Calculated properties

ordered Hf$_{0.75}$Ti$_{0.25}$Se$_2$, point defect $\mathrm{Se_{Hf}}^{×}$ in a sheet, supercell of 36 atoms; PBE; conduction band minimum below the vacuum level 5.15 eV
ordered Al$_{0.75}$In$_{0.25}$As (space group #215); r2SCAN; calculated band gap 1.88 eV